m-zirconium dioxide, Sr–Nb defect pair (Sr_Zr–Nb_Zr), charge -2, spin 1/2, about C1 symmetry, nucleus: Nb with 7 O at 1.94 to 2.29 Å, part of the defect and with the most spin; DD-PBE0 on HSE06 geometries (remark: not checked against measurements); quadrupole coupling eQVzz/h of ⁹³Nb -110 MHz
monoclinic HfO2 (P21/c), Al on Hf's site next to Nb on Hf's site, charge +1, spin 1/2, about C1 symmetry, nucleus: Nb with 7 O at 1.94 to 2.27 Å, part of the defect, 4.04 Å from the atom with the most spin; PBEsol on HSE06 geometries (remark: not checked against measurements; a lower, rearranged state exists); quadrupole coupling eQVzz/h of ⁹³Nb -82.7 MHz